crystal & space group & system & theory & remark & result \\
\hline
Ru (ruthenium) & P6_3/mmc & randomly distributed substitutional Hf on Ru sites, defect-to-lattice-site ratio 3.1:100 & DFT-PBEsol & - & density of states at the Fermi level 0.80 states/(eV atom) \\
Ta36Ti24N40 in amorphous form & - & melt-and-quench method & r2SCAN on PBEsol geometries & one sample is partly crystalline; a learned potential made the glass & density of states at the Fermi level 0.42 states/(eV atom) \\
Rh & Fm-3m & randomly placed Mo atoms on Rh sites, 2.9 per 100 lattice sites & r2SCAN on PBEsol geometries & - & density of states at the Fermi level 1.1 states/(eV atom) \\
Ta (tantalum) & Im-3m & randomly distributed substitutional Ga on Ta sites, defect-to-lattice-site ratio 12.0:100 & DFT-PBEsol & - & density of states at the Fermi level 1.0 states/(eV atom) \\
Mo48Si12O40 in amorphous form & - & melt-and-quench method & r2SCAN on PBEsol geometries & its elements have begun to separate, so it may depend on the cell's size; a learned potential made the glass & density of states at the Fermi level 0.35 states/(eV atom) \\
Ru45Mo30N25 in amorphous form & - & melt-and-quench method & DFT-PBEsol & a learned potential made the glass & density of states at the Fermi level 0.69 states/(eV atom) \\
CoSi & P213 & free-standing 0.66 nm thick (100) film, 12 atomic layers, both faces Co/Si-terminated and cut 0.87 Å above the next Co/Si layer, with 5.2 Cl atoms/nm² adsorbed in an ordered layer on the top face & PBEsol on rescaled r2SCAN geometries & a lower magnetic state may have been missed; functionals differ widely on its moments & density of states at the Fermi level (per atom of the conductor) 0.889 states/(eV atom) \\
TiSi2 (titanium disilicide) & Fddd & substrate-free layer, 3.1 nm thick, parallel to the (111) plane, slab of 50 atomic planes with two silicon-terminated surfaces, each cut 0.28 Å above the next silicon plane, indexed with a shortest and c longest & PBEsol on rescaled r2SCAN geometries & partly reconstructed from the ideal cut & density of states at the Fermi level 0.429 states/(eV atom) \\
Al (aluminum) & Fm-3m & randomly distributed substitutional Nb on Al sites, defect-to-lattice-site ratio 5.8:100 & DFT-PBEsol & - & density of states at the Fermi level 0.42 states/(eV atom) \\
TaSi2 (tantalum disilicide) & P6_222 & substrate-free layer, 0.43 nm thick, parallel to the (10-11) plane, 11-layer slab, Si-terminated on both sides, outermost Si–Si interlayer spacing 0.67 Å before relaxation & DFT (r2SCAN) & magnetic here, unlike the bulk, perhaps spuriously; functionals differ widely on its moments & density of states at the Fermi level 0.344 states/(eV atom) \\
Cu & Fm-3m & randomly placed In atoms on Cu sites, 5.8 per 100 lattice sites & LDA on PBEsol geometries & - & density of states at the Fermi level 0.28 states/(eV atom) \\
Ta60Ti15N25 in amorphous form & - & melt-and-quench method & r2SCAN on PBEsol geometries & a learned potential made the glass & density of states at the Fermi level 0.55 states/(eV atom) \\
Ir (iridium) & Fm-3m & randomly distributed substitutional F on Ir sites, defect-to-lattice-site ratio 5.8:100 & LDA on PBEsol geometries & many defects may have changed form on relaxing & density of states at the Fermi level 0.92 states/(eV atom) \\
OsSi (osmium monosilicide) & Pm-3m & freestanding [110]-oriented nanowire, 0.56 nm in diameter,, modeled as a periodic Os4Si4 cell of 8 atoms & PBEsol on rescaled r2SCAN geometries & - & density of states at the Fermi level 0.911 states/(eV atom) \\
CoAl (cobalt aluminide) & Pm-3m & anti-site disordering, degree of long-range order 0.91 on a scale from 0 (random) to 1 (ordered), ferromagnetic initial guess & DFT-PBEsol & from only two cells; a cell was relaxed with other moments than it ended with & density of states at the Fermi level 0.62 states/(eV atom); energy above the perfect crystal 0.085 eV/atom \\
MoSi2 & I4/mmm & free-standing 2.94 nm thick (110) film, 13 atomic layers, with 5.6 F atoms/nm² adsorbed in an ordered layer on the top face & DFT (r2SCAN) & - & density of states at the Fermi level (per atom of the conductor) 0.176 states/(eV atom) \\
NbP (niobium phosphide) & I4_1md & substrate-free layer, 1.09 nm thick, parallel to the (112) plane, asymmetric slab of 10 atomic layers, ordered O adlayer (3.4 atoms/nm²) on the Nb-terminated top surface & PBEsol + non-self-consistent spin-orbit coupling on rescaled r2SCAN geometries & - & density of states at the Fermi level (per atom of the conductor) 0.415 states/(eV atom) \\
Ru50Zr50 in amorphous form & - & melt-and-quench method & LDA on PBEsol geometries & a learned potential made the glass & density of states at the Fermi level 0.81 states/(eV atom) \\
NiSi (nickel monosilicide) & Pnma & randomly distributed substitutional Mg on Si sites, 6.2 defects per 100 lattice sites, i.e. 12% of the Si sublattice & r2SCAN on PBEsol geometries & a cell changed shape, which a film might not allow & density of states at the Fermi level 0.22 states/(eV atom) \\
Ti48Si12N40 in amorphous form & - & melt-and-quench method & r2SCAN on PBEsol geometries & a learned potential made the glass & density of states at the Fermi level 0.42 states/(eV atom) \\
Ti54W36N10 in amorphous form & - & melt-and-quench method & r2SCAN on PBEsol geometries & a learned potential made the glass & density of states at the Fermi level 0.86 states/(eV atom) \\
Al3Sc (scandium trialuminide) & Pm-3m & randomly distributed substitutional Rh on Al sites, 2.9 defects per 100 lattice sites, i.e. 4% of the Al sublattice & DFT-PBEsol & - & density of states at the Fermi level 0.36 states/(eV atom) \\
RhSi & Pnma & free-standing 0.94 nm diameter [100] nanowire, 28 atoms per repeat, as Rh14Si14 & DFT (r2SCAN) & partly reconstructed from the ideal cut & density of states at the Fermi level 0.419 states/(eV atom) \\
OsAl & Pm-3m & freestanding [110]-oriented nanowire, 0.57 nm in diameter,, modeled as a periodic Al4Os4 cell of 8 atoms & PBEsol + non-self-consistent spin-orbit coupling on rescaled r2SCAN geometries & partly reconstructed from the ideal cut & density of states at the Fermi level 0.303 states/(eV atom) \\
Mo (molybdenum) & Im-3m & randomly distributed substitutional S on Mo sites, defect-to-lattice-site ratio 6.0:100 & DFT-PBEsol & - & density of states at the Fermi level 0.65 states/(eV atom) \\